Calculated properties

cubic carbon dioxide (Fm-3m)
functional: SevenNet-l3i5 (machine-learned potential)
energy relative to the Cc structure: 2866 meV/atom